Cs4HgCdTe2 (space group R-3m), -1% biaxial strain in the (0001) plane by PET-OMAD-S (machine-learned potential) => volume 41.8 Å³ per atom
HfW3S4O4 (space group Cmmm), +0.75% equibiaxial strain in (001) by GGA-PBE => volume 15.4 Å³ per atom
AlGaN2 (space group P3m1) by LDA => volume 10.7 Å³ per atom
Ga3AlN4 (space group R3m) by GGA-PBEsol => volume 11.1 Å³ per atom